Compound & Symmetry & System & Theory & Result \\
\hline
CoNi$_{3}$Si$_{8}$ & C2/m & uniaxial strain ε = +1% along [010] & DFT-PBEsol & longest Ni–X distance (X = first-shell neighbor) 2.342 angstrom; avg. transverse strain ε$_{T}$ -0.284 % \\
CoNiB & Fmmm & -2.4% biaxial strain in the (100) plane & DFT-PBEsol & longest Ni–X distance (X = first-shell neighbor) 2.667 angstrom; (100) out-of-plane strain 2.209 % \\
RuCoNiSi6 & Imm2 & - & DFT-PBEsol & longest Ni–X distance (X = first-shell neighbor) 2.349 angstrom \\
FePtPdNi & Pmm2 & +2.4% equibiaxial strain in (001) & DFT-PBE & longest Ni–X distance (X = first-shell neighbor) 2.740 angstrom; (001) out-of-plane strain -2.914 % \\
Ni$_{3}$Al$_{4}$ & C2/m & uniaxial strain ε = -1% along [010] & DFT-PBEsol & longest Ni–X distance (X = first-shell neighbor) 2.483 angstrom; avg. transverse strain ε$_{T}$ 0.357 % \\
Ni$_{3}$Sn$_{2}$Sb$_{2}$ & C2/m & uniaxial strain ε = +3% along [001] & DFT (LDA) & longest Ni–X distance (X = first-shell neighbor) 2.826 angstrom; avg. transverse strain ε$_{T}$ -0.994 % \\
Fe$_{2}$Ni$_{5}$ & C2/m & +3% equibiaxial strain in (001) & DFT-PBEsol & longest Ni–X distance (X = first-shell neighbor) 2.575 angstrom; (001) out-of-plane strain -3.052 % \\
PdNiGeSi & Pm & +4.5% equibiaxial strain in (001) & DFT-PBEsol & longest Ni–X distance (X = first-shell neighbor) 3.005 angstrom; (001) out-of-plane strain -4.987 % \\
Ni$_{2}$InBi & Pmn2$_{1}$ & uniaxial strain ε = +2.4% along [010] & DFT-PBEsol & longest Ni–X distance (X = first-shell neighbor) 2.904 angstrom; avg. transverse strain ε$_{T}$ -0.867 % \\
CoNiGeSi & Pmc2$_{1}$ & uniaxial strain ε = +3% along [100] & DFT-PBE & longest Ni–X distance (X = first-shell neighbor) 2.821 angstrom; avg. transverse strain ε$_{T}$ -1.241 % \\
PdNi3Ge4 & Pm & -2.4% biaxial strain in the (010) plane & DFT-PBEsol & longest Ni–X distance (X = first-shell neighbor) 2.805 angstrom; (010) out-of-plane strain 3.438 % \\
Fe3NiB4 & Imm2 & - & DFT-PBEsol & longest Ni–X distance (X = first-shell neighbor) 2.151 angstrom \\